According to PBEsol, WIrO₄ in P2₁/c has a volume per atom of 11 A^3/atom. According to LAK, titanium(IV) oxide in P6₂22 has a computed electronic band gap of 4.0 eV. In the lab, TiO2 (TiO2(B)) shows a band gap of 3.0 eV (n-type). At the PBE level, the (112̄0) Fe₃Co₂Ni surface in P3̄m1 (4.0 Å film) shows a DOS within ~0.2 eV of EF of 0.769 states/eV per atom, a spin polarisation near the Fermi level of -57.61 % and a largest atomic spin magnetic moment of 2.909 μB. According to PET-MAD-S 1.6 (machine-learned potential), BaRh₂AsP in I4mm has an elastic tensor component C44 of 27.14 GPa, a polycrystalline Poisson's ratio ν (Hill average) of 0.276, a polycrystalline longitudinal sound velocity of 4.215 km s⁻¹, an aggregate shear-wave velocity VS of 2.344 km s⁻¹ and a θD from the mean sound velocity of 283.0 K. According to revTPSS, the (110) boron nitride surface in F4̄3m (7.7 Å film) (remark: doubtful: it includes the strain energy of another functional's geometry) has a surface energy σ of 2.9 J/m^2. According to rev-vdW-DF2, SnBiSbTe₄ in R3m has an E_form of -0.2 eV/atom. At the HSE06@PBE level, an isolated sheet of MgSn₅O₆ in Pmm2 (2 layers) shows a computed Eg^dir of 2.316 eV. At the HSE06@PBE level, a sheet of LaOBiS2 in P4/nmm (2 layers) shows an E_vac − E_VBM of 5.4 eV.